{"compound": "Ba5SrO6", "space_group": "C2/m", "method": "r2SCAN", "band edge's slope at 300 K (valence edge at a fixed lattice) [meV/K]": 0.27, "band edge's zero point shift (valence edge at a fixed lattice) [meV]": 209, "band edge's shift at 300 K (valence edge at a fixed lattice) [meV]": 248}
{"compound": "stannite-type Ag2ZnSnS4", "method": "r2SCAN", "band edge's slope at 300 K (valence edge at a fixed lattice) [meV/K]": -0.02, "band edge's zero point shift (valence edge at a fixed lattice) [meV]": 32, "band edge's shift at 300 K (valence edge at a fixed lattice) [meV]": 16}
{"compound": "fischesserite (Ag3AuSe2)", "method": "r2SCAN", "band edge's slope at 300 K (valence edge at a fixed lattice) [meV/K]": 0.09, "band edge's zero point shift (valence edge at a fixed lattice) [meV]": 18, "band edge's shift at 300 K (valence edge at a fixed lattice) [meV]": 37}
{"compound": "TlDyP2Se6", "space_group": "P21", "method": "r2SCAN", "band edge's slope at 300 K (valence edge at a fixed lattice) [meV/K]": 0.31, "band edge's zero point shift (valence edge at a fixed lattice) [meV]": 44, "band edge's shift at 300 K (valence edge at a fixed lattice) [meV]": 117}
{"compound": "Sr2SnS4", "space_group": "Ama2", "method": "r2SCAN", "band edge's slope at 300 K (valence edge at a fixed lattice) [meV/K]": 0.54, "band edge's zero point shift (valence edge at a fixed lattice) [meV]": 111, "band edge's shift at 300 K (valence edge at a fixed lattice) [meV]": 227}
{"compound": "MgTe", "space_group": "F-43m", "method": "r2SCAN", "band edge's slope at 300 K (valence edge at a fixed lattice) [meV/K]": 0.48, "band edge's zero point shift (valence edge at a fixed lattice) [meV]": 70, "band edge's shift at 300 K (valence edge at a fixed lattice) [meV]": 180}
{"compound": "A-type Dy2O3", "method": "r2SCAN", "band edge's slope at 300 K (conduction edge at a fixed lattice) [meV/K]": -0.28, "band edge's zero point shift (conduction edge at a fixed lattice) [meV]": -207, "band edge's shift at 300 K (conduction edge at a fixed lattice) [meV]": -246}
{"compound": "MgF2", "space_group": "Pbcn", "method": "r2SCAN", "band edge's slope at 300 K (conduction edge at a fixed lattice) [meV/K]": -0.47, "band edge's zero point shift (conduction edge at a fixed lattice) [meV]": -284, "band edge's shift at 300 K (conduction edge at a fixed lattice) [meV]": -355}
{"compound": "ZnAlPS", "space_group": "R3m", "method": "r2SCAN", "band edge's slope at 300 K (conduction edge at a fixed lattice) [meV/K]": -0.23, "band edge's zero point shift (conduction edge at a fixed lattice) [meV]": -53, "band edge's shift at 300 K (conduction edge at a fixed lattice) [meV]": -98}
{"compound": "Co3InSnS2", "space_group": "R-3m", "method": "r2SCAN", "band edge's slope at 300 K (valence edge at a fixed lattice) [meV/K]": 0.05, "band edge's zero point shift (valence edge at a fixed lattice) [meV]": 10, "band edge's shift at 300 K (valence edge at a fixed lattice) [meV]": 20}
{"compound": "β-YF3", "method": "r2SCAN", "band edge's slope at 300 K (conduction edge at a fixed lattice) [meV/K]": -0.84, "band edge's zero point shift (conduction edge at a fixed lattice) [meV]": -461, "band edge's shift at 300 K (conduction edge at a fixed lattice) [meV]": -602}
{"compound": "CaSc2O4", "space_group": "Pnma", "method": "r2SCAN", "band edge's slope at 300 K (valence edge at a fixed lattice) [meV/K]": 0.19, "band edge's zero point shift (valence edge at a fixed lattice) [meV]": 265, "band edge's shift at 300 K (valence edge at a fixed lattice) [meV]": 287}